Simulation summary

r2SCAN run on SrLaMgSbO6 (Pc), (100) surface finished: surface energy per unit area = 1.49 J/m²
r2SCAN run on Sr3Ru8O18 (C2/m), (001) surface finished: surface energy per unit area = 0.79 J/m²
r²SCAN+rVV10 run on phe-beryllium phosphorus nitride, (10-11)-oriented surface finished: surface energy per unit area = 2.53 J/m²
r2SCAN run on rhombohedral ScTi2Tc4 (R-3m), (01-12)-oriented surface finished: surface energy per unit area = 2.73 J/m²